α-PbO2-type TiO2 with 2 Al for Ti and 1 Mo for Ti in 16 formula units, lowest arrangement found, stress-free, space group P1 / r2SCAN+rVV10 (remark: not checked against measurements; the α-PbO2-type cell's phonons weren't tested) / mean distance between titanium and its coordinating neighbours 1.935 Å / Ti effective coordination number 5.4 / mean distance between molybdenum and its coordinating neighbours 1.869 Å / Mo effective coordination number 5.1 / mean distance between aluminum and its coordinating neighbours 1.909 Å / Al effective coordination number 5.9
rutile TiO2 with 1 Pb_Ti and 2 H_i per 16-f.u. cell, lowest arrangement found, stress-free, space group P1 / r2SCAN+rVV10 (remark: not checked against measurements; the rutile cell can't hold a distortion that may lower it) / mean distance between titanium and its coordinating neighbours 1.948 Å / minimum bond length around Ti 1.810 Å / Ti effective coordination number 5.6 / largest deviation of Ti from its ideal lattice site 0.29 Å / mean distance between lead and its coordinating neighbours 2.327 Å / minimum bond length around Pb 2.280 Å
α-PbO2 form of TiO2 co-doped on the Ti sublattice with 1 In and 1 Sb per 16 formula units, lowest arrangement found, stress-free, space group P1 / r2SCAN+rVV10 (remark: not checked against measurements; the α-PbO2-type cell's phonons weren't tested) / mean distance between titanium and its coordinating neighbours 1.942 Å / Ti effective coordination number 5.5 / mean distance between antimony and its coordinating neighbours 1.976 Å / Sb effective coordination number 6 / mean distance between indium and its coordinating neighbours 2.117 Å / In effective coordination number 5.8
anatase polymorph of TiO2 with substitution of 1 Ti by Zn and 2 O by F in every 16 formula units, lowest arrangement found, stress-free, space group P-4m2 / r2SCAN+rVV10 (remark: not checked against measurements) / mean distance between titanium and its coordinating neighbours 1.941 Å / Ti effective coordination number 5.9 / mean distance between zinc and its coordinating neighbours 2.039 Å / Zn effective coordination number 5.5